Calculated properties

[LAK] Se2I2BrCl [P1, No. 1] (remark: doubtful: it includes the strain energy of another functional's geometry): mixing energy relative to SeICl and SeIBr in the P1 structure = 4.75 meV/atom